* α-cristobalite SiO2(101) surface with 4.9 single silanols/nm², etch step (*O)3Si(NH2) + HF(g) + H2O(g) → (*O)3SiF + H2O(g) + NH3(g) (HF replacing NH2, with H2O as the proton's relay), 1.63 nm² surface cell: HSE06-D3(BJ)//r2SCAN+rVV10 (remark: not checked against measurements; a proton is already shared or passed in the adsorbed state; other bonds change too) co-adsorption energy of both molecules before reaction (negative if bound) -1.55 eV